Simulation summary

We ran optPBE-vdW on the (10-10) surface of MgCu3Zn2 (space group P63/mmc) (7.2 Å film) (remark: doubtful: it includes the strain energy of another functional's geometry) and found that its surface energy is 1.3 J/m².